crystal & space group & case & method & remark & result \\
\hline
reactant complex of the gas-phase reaction Si(CH3)2(N(CH3)2)2 + cyclo[NHSiH2NHSiH2] → Si(CH3)2(N(CH3)2)(cyclo[NSiH2NHSiH2]) + HN(CH3)2 & - & singlet; second reactant: a molecular model of a silazane ring of two Si; surface modeled: silicon nitride & ωB97M-V//ωB97X-D3(BJ) & not checked against measurements; a structure keeps a stray imaginary mode & ΔH_298 with respect to the isolated reactants -26.2 kJ/mol \\
breakdown of HCOOH already adsorbed on nickel (111) into HCO* and OH* & - & - & RPBE//rev-vdW-DF2 & not checked against measurements & ΔEr (each adsorbed species calculated separately) 0.25 eV \\
a free-standing (001) film of 6 cation layers cut from monoclinic (P21/c) HfO2 & - & with 2 H2O taken up on each face per 26 Å² cell & HSE06 on r2SCAN+rVV10 geometries & not checked against measurements; sensitive to the arrangement of H; the k-mesh can miss a band edge & ionisation energy (mean of both faces) 7.06 eV; average electron affinity (EA) of the top and bottom surfaces 1.29 eV; calculated energy band gap (counting any surface states) 5.8 eV \\
gas-phase dissociative electron attachment e⁻ + Ir(MeCp)(CO)2 → Ir(CO)2 + MeCp⁻ & - & - & ωB97M-V//ωB97X-D3(BJ) & not checked against measurements & thermochemical threshold at 0 K 2.39 eV \\
hydrogenated amorphous SiCN with 21 atomic percent hydrogen (simulated as Si46N32C26H28) & - & reaction Si-N + H2O → Si-OH + H-N of one molecule with one Si-N bond, for one representative 1.79 Å Si–N bond, attacked Si coordinated by 4 N, leaving N by 3 Si, at 115° and 124° to the breaking bond & r2SCAN+rVV10 & not checked against measurements; the glass is a bond-switching model; other bonds change too; this glass's gap and easiest reactions may be those of defects & energy of the pre-reaction complex relative to the gas-phase molecule and the bare glass 0.35 eV \\
H_fcc/Ru(0001) at θ_H = 1 & - & C atom (in C6H12; bonded to H and 2 C, and to Ru of the surface; C-C 1.49 to 1.54 Å, C-surface Ru 2.17 Å) of reacted 3-hexyne (turned into C6H11 (with H from the slab, on H and Ru)), at a coverage of 0.99/nm² & PBEsol ΔSCF on r2SCAN+rVV10 geometries & not checked against measurements; other products may be lower & core-level C 1s binding-energy shift (relative to C bonded to 2 C in gaseous hexyne, after adding the adsorbate-free surface's work function) -1.14 eV \\
Co substitution for Mo at the (112)[1-10] symmetric tilt GB in C11b-type MoSi2 & - & Γ = 1/0.82 atoms/nm² & RPBE & not checked against measurements & solute binding energy at the most stable site relative to a substitutional site in bulk MoSi2, negative if bound -0.61 eV \\
non-crystalline In–Ga–Zn oxide with [In]:[Ga]:[Zn] = 4:2:3 & - & O atom (bonded to 2 In, 1 Ga and 1 Zn; 3.17 Å from the defect) at an O vacancy (charge 0; the missing O was bonded to 1 In, 1 Ga and 2 Zn; nearest metals Ga at 1.7 Å, Zn at 1.9 Å, Zn at 2.0 Å, In at 2.9 Å and Ga at 3.2 Å) & r2SCAN & not checked against measurements; a learned potential made the glass; with the core hole its sign may differ & initial-state O 1s core-level shift (CLS) from the mean O binding energy in the defect-free film 0.81 eV; O 1s BE shift (initial state only, same atom, defective minus pristine) 0.15 eV \\
isolated neutral Be–Cl atom pair & - & CM-frame energies, classical scattering off the repulsive wall of the lowest electronic state found & scalar-relativistic Hartree-Fock & not checked against measurements & σm at 100 eV 1.84 Å²; σm at 300 eV 0.846 Å²; σm at 1000 eV 0.327 Å²; σm at 3000 eV 0.111 Å² \\
zinc-blende AlP & - & interstitial copper atom, charge state +1, free-carrier scattering neglected & PBEsol (partly with r2SCAN force constants) + T-matrix and Boltzmann transport & the same calculation in r2SCAN missed its lab check on dopants that give free carriers; the defect's scattering is probably a little low & lattice thermal conductivity κL (300 K, 1e17 defects/cm³) 82.3 W/(m K); lattice thermal conductivity at room temperature for a defect concentration of 1 × 10¹⁸ cm⁻³ 79.3 W/(m K); phonon thermal conductivity at room temperature and a defect density of 1 × 10¹⁹ cm⁻³ 65.9 W/(m K); κ_latt(300 K) at a defect concentration of 1×10²⁰ cm⁻³ 38.9 W/(m K); lattice thermal conductivity at room temperature for a defect concentration of 1 × 10²¹ cm⁻³ 16.0 W/(m K) \\
pyrrolidine adsorbed on bare Cu(111) & - & adsorbed without dissociation, 1.14/nm² & r2SCAN+rVV10 & - & d_min(N_ads-Cu_surf) 2.12 Å; maximum change in C–N bond length upon adsorption 0.020 Å; largest adsorption-induced change in C-C bond length -0.018 Å \\
gas-phase reaction Ru(dmpd)2 → Ru(CH3C(CH2)CHC(CH2)CH2)(dmpd) + H & - & dmpd: 2,4-dimethylpentadienyl & RPBE//PBE0-D3(BJ) & not checked against measurements & enthalpy of reaction at 298 K 354.3 kJ/mol \\
orthorhombic Ti6Ge5 & #72 & geometry optimized at the r²SCAN level, axis convention c < a < b & r2SCAN & - & ρ₀λ product along a (constant mean free path approximation) 25.3 ×10⁻¹⁶ Ω m²; product of bulk resistivity and electron mean free path for current along b, with constant mean free path 42.5 ×10⁻¹⁶ Ω m²; c-axis ρ₀λ figure of merit in the constant-mean-free-path approximation 14.0 ×10⁻¹⁶ Ω m²; ratio λ/⟨σ⟩ of mean free path to direction-averaged conductivity (constant λ) 22.3 ×10⁻¹⁶ Ω m² \\
the gas-phase abstraction GeCl2 + H → GeCl + HCl & - & - & transition-state theory with Eckart tunneling on ωB97M-V//ωB97X-D3(BJ) & overstated, as the saddle lies below the reactants; the pair may be trapped as a complex & log10 of the ratio of reaction rate to collision rate at 100 °C in the high-pressure limit -1.2; log10 of the ratio of reaction rate to collision rate at 200 °C in the high-pressure limit -1.3; log10 of the ratio of reaction rate to collision rate at 300 °C in the high-pressure limit -1.4; log10 of the ratio of reaction rate to collision rate at 400 °C in the high-pressure limit -1.5 \\
sublimation 1/2 Al2(OSiMe3)2Cl4(s) → AlC3Cl2H9OSi(g) & - & molecular crystal, space group P21/c, Z = 2 in the primitive cell & rev-vdW-DF2 & this method missed its lab check on differences between like compounds & ZPE(gas) − ZPE(crystal) -5.4 kJ/mol \\
cation-codoped polar orthorhombic ZrO2 containing Ga (6.25% of cation sites) and Nb (6.25% of cation sites) & - & zero stress, single Zr28Ga2Nb2O64 SQS, single domain, axis 1 ∥ long axis, axis 3 ∥ P (fluorite reference) & HSE06 & not checked against measurements & piezoelectric coefficient d33 -1.9 pm/V; piezoelectric coefficient d31 -10.2 pm/V; piezoelectric coefficient d32 -2.8 pm/V; piezoelectric coefficient d15 -8.5 pm/V; piezoelectric coefficient d24 10.1 pm/V; substrate-clamped piezoelectric response d33,f along c -4.68 pm/V \\